Simulation summary

Calculations on Pt(100) [Fm-3m] grown on Ni(100) [Fm-3m], lattice match 4 with r2SCAN+rVV10 yield a work of separation of 4.86 J/m², a shortest distance across of 2.47 Å and a contact potential of 0.792 eV.
Calculations on Fm-3m KI(100) on P63mc ZnO(10-10) with r2SCAN+rVV10 yield a work of separation of 0.808 J/m², a shortest distance across of 2.56 Å and an interface dipole of -1.37 eV.
With r2SCAN+rVV10, we obtain for BaSnO3(100) [Pm-3m] grown on LaOBr(001) [P4/nmm] a work of separation of 0.456 J/m², a shortest distance across of 2.89 Å and an interface dipole of 1.15 eV.
With r2SCAN+rVV10, we obtain for PbZrO3(001) [Pbam] grown on AlInP2(100) [P-4m2] [zincblende (110)] a work of separation of 1.29 J/m², a shortest distance across of 1.75 Å and an interface dipole of -2.34 eV.
With r2SCAN+rVV10, we obtain for Ca2ZnN2(110) [I4/mmm] grown on GaN(10-10) [P63mc] a work of separation of 1.30 J/m², a shortest distance across of 2.16 Å and an interface dipole of -2.18 eV.
Calculations on Cmc21 K2S3(100) on I-43m Li3NbO4(110) with r2SCAN+rVV10 yield a work of separation of 0.543 J/m², a shortest distance across of 2.43 Å and an interface dipole of 0.589 eV.
Calculations on Nd(0001) [P63/mmc] grown on BeSiN2(100) [Pna21] with r2SCAN+rVV10 (remark: this method failed a lab check: work of separation) yield a work of separation of 2.71 J/m².
Calculations on HfZrO4(001) [P-1] [baddeleyite (001)] grown on Cs2SnCl6(100) [Fm-3m] with r2SCAN+rVV10 yield a work of separation of 0.324 J/m², a shortest distance across of 2.80 Å and an interface dipole of 1.73 eV.
With r2SCAN+rVV10, we obtain for BaO(100) [Fm-3m] grown on KMgF3(100) [Pm-3m] a work of separation of 1.95 J/m², a shortest distance across of 2.04 Å and an interface dipole of -1.22 eV.
With r2SCAN+rVV10, we obtain for NiSi(011) [Pnma] grown on Ba3P14(010) [P21/c] (remark: this method failed a lab check: work of separation) a work of separation of 0.994 J/m².
Calculations on NiAl(110) [Pm-3m] grown on Nb3Si2(110) [P4/mbm] with r2SCAN+rVV10 yield a work of separation of 3.63 J/m², a shortest distance across of 2.31 Å and a contact potential of 0.293 eV.
Calculations on Pt(111) [Fm-3m] grown on Al(111) [Fm-3m] with r2SCAN+rVV10 yield a work of separation of 5.51 J/m², a shortest distance across of 2.52 Å and a contact potential of 1.71 eV.
With r2SCAN+rVV10, we obtain for Pcca BiGaO3(001) on I41/amd TiO2(112) a work of separation of 1.45 J/m², a shortest distance across of 1.86 Å and an interface dipole of -0.631 eV.
With r2SCAN+rVV10, we obtain for Pm-3m YZn(110) on P-3m1 CaO2H2(0001) (remark: this method failed a lab check: work of separation) a work of separation of 0.974 J/m².
Calculations on CdTe(110) [F-43m] grown on YF3(111) [Pnma] with r2SCAN+rVV10 yield a work of separation of 0.490 J/m², a shortest distance across of 2.40 Å and an interface dipole of -0.0482 eV.
Calculations on Ca2AsI(10-11) [R-3m] grown on GaAs(110) [F-43m] with r2SCAN+rVV10 yield a work of separation of 0.401 J/m², a shortest distance across of 2.70 Å and an interface dipole of -0.306 eV.
With r2SCAN+rVV10, we obtain for Co2FeSi(110) [Fm-3m] grown on Al(110) [Fm-3m] a work of separation of 3.25 J/m², a shortest distance across of 2.43 Å and a contact potential of 0.722 eV.
Calculations on P63/mmc Tb(10-10) on P-6m2 WC(10-10) with r2SCAN+rVV10 yield a work of separation of 4.17 J/m², a shortest distance across of 2.43 Å and a contact potential of -2.07 eV.
With r2SCAN+rVV10, we obtain for Li(110) [Im-3m] grown on YB6(111) [Pm-3m] a work of separation of 1.52 J/m², a shortest distance across of 2.22 Å and a contact potential of -1.02 eV.
Calculations on NiAl(110) [Pm-3m] grown on GaP(110) [F-43m] with r2SCAN+rVV10 (remark: this method failed a lab check: work of separation) yield a work of separation of 1.52 J/m².
Calculations on Pm-3m TiIr3(110) on R-3m GeSb2Te4(0001) with r2SCAN+rVV10 (remark: this method failed a lab check: work of separation) yield a work of separation of 2.27 J/m².
Calculations on I4/mmm XeF2(110) on I-42d CuInSe2(103) with r2SCAN+rVV10 yield a work of separation of 1.28 J/m², a shortest distance across of 1.78 Å and an interface dipole of 0.664 eV.
Calculations on PtTe(0001) [R-3m] grown on BAs(111)B [F-43m] with r2SCAN+rVV10 (remark: this method failed a lab check: work of separation) yield a work of separation of 0.754 J/m².
With r2SCAN+rVV10, we obtain for AgAlS2(101) [I-42d] grown on Ge(110) [Fd-3m] a work of separation of 1.05 J/m², a shortest distance across of 2.33 Å and an interface dipole of 0.299 eV.
Calculations on Sn(100) [I41/amd] grown on ScRh3(100) [Pm-3m] with r2SCAN+rVV10 yield a work of separation of 3.69 J/m², a shortest distance across of 2.59 Å and a contact potential of -0.875 eV.
Calculations on R-3m Bi2Se3(0001) on Cmcm NaAlF4(010) with r2SCAN+rVV10 yield a work of separation of 0.227 J/m², a shortest distance across of 3.07 Å and an interface dipole of 0.282 eV.
With r2SCAN+rVV10, we obtain for Ar(111) [Fm-3m] grown on Ag3PS4(010) [Pmn21] a work of separation of 0.138 J/m², a shortest distance across of 3.71 Å and an interface dipole of -0.169 eV.
Calculations on Pt(110) [Fm-3m] grown on SrAl4O7(001) [C2/c] with r2SCAN+rVV10 (remark: this method failed a lab check: work of separation) yield a work of separation of 1.50 J/m².
With r2SCAN+rVV10, we obtain for RbLaSe2(10-14) [R-3m] grown on ZnTe(110) [F-43m] a work of separation of 0.423 J/m², a shortest distance across of 2.50 Å and an interface dipole of -1.21 eV.
With r2SCAN+rVV10, we obtain for SrCuAs(0001) [P63/mmc] grown on BaMg2Bi2(0001) [P-3m1] a work of separation of 1.37 J/m², a shortest distance across of 2.73 Å and an interface dipole of -1.89 eV.
Calculations on MgAu(100) [Pm-3m] grown on GeAsSe(001) [Pnna] with r2SCAN+rVV10 (remark: this method failed a lab check: work of separation) yield a work of separation of 1.08 J/m².
Calculations on P63/mmc Cd(0001) on P63/mcm Nb5N6(0001) with r2SCAN+rVV10 yield a work of separation of 1.61 J/m², a shortest distance across of 2.91 Å and a contact potential of 0.333 eV.